1. Pt3NiCo4B4 (Amm2, No. 38): PBEsol (remark: doubtful: the cell and its end members may not have kept one structure) energy of mixing from CoNiB and CoPtB in the Fmmm structure -31.19 meV/atom